DFT results

amorphous InGaZnO4, O atom (bonded to 3 In and 1 Ga at 1.88 to 2.54 Å), defect-free, quenched sample 2
functional: r²SCAN with semicore states
remark: such values missed their lab check; a learned potential made the glass
¹⁷O quadrupole coupling constant (C_Q): 3.67 MHz